Calculated properties

## gaseous AlMe(NH2)2, name: diamido(methyl)aluminium
ωB97M-V//ωB97X-D3(BJ) results
remark: not checked against measurements
adiabatic ionization energy: 8.95 eV

## monoclinic Al7GaN8 (space group Cm, monoclinic), Sn-for-Al substitution, chemically ordered alloy, 4b site, 4 N neighbors, mean bond length 1.89 Å
r²SCAN results
remark: this charge state isn't settled
Bader charge on Sn for defect charge state q = +1: 2.06 e
Bader charge on Sn for defect charge state q = -1: 1.08 e